Calculated properties

Cu2HgSnTe4 (space group Ama2); BLYP; ΔH_f: -0.15 eV/atom